Calculated properties

With r2SCAN, from the Fermi surface, we obtain for Cu₆Zn₆Al (I4/mmm) a directionally averaged Drude plasma energy of 8.31 eV.